Simulation summary

Crystal & Space group & Case & Theory & Result \\
\hline
Cd2MnI6 & P-31m & - & r²SCAN+U+rVV10 & electron affinity of an isolated layer 3.74 eV; layer thickness d (between outermost atomic centres) 3.40 Å; layer strain upon isolation from the bulk 0.0 %; interlayer spacing in the crystal 6.88 Å; min. interlayer contact length 4.22 Å \\
NbS$_{2}$ & R3m & layer: kind 1 of 3 & r²SCAN+rVV10 & electron affinity of an isolated layer 6.05 eV; layer thickness d (between outermost atomic centres) 3.12 Å; interlayer spacing in the crystal 6.01 Å; min. interlayer contact length 3.46 Å \\
GdAt$_{2}$Cl & C2/m & - & r²SCAN+rVV10 & electron affinity of an isolated layer 4.02 eV; layer thickness d (between outermost atomic centres) 3.77 Å; interlayer spacing in the crystal 7.09 Å; min. interlayer contact length 4.17 Å \\
Ce2ScI6 & C2/m & - & r²SCAN+rVV10 & electron affinity of an isolated layer 3.67 eV; net moment μ$_{net}$ of the free-standing layer 5 μB per formula unit; layer thickness d (between outermost atomic centres) 4.65 Å; layer strain upon isolation from the bulk 0.0 %; interlayer spacing in the crystal 7.47 Å; min. interlayer contact length 4.12 Å \\